DFT results

W₃ReO₁₂ in Pmm2, orthorhombic by PBEsol -> density of states within about 0.4 eV of the Fermi level 0.143 states/eV per atom